The (111) surface of MgAu2Sn3 (Pn-3m) was studied in RPBE, where its activation barrier Ea for dissociating gaseous H2 on the surface, calculated with the RPBE functional equals 1.23 eV, its RPBE transition-state energy for H2 dissociation equals 1.23 eV and its DFT-RPBE energy of side-by-side H2 dissociation products equals 1.08 eV.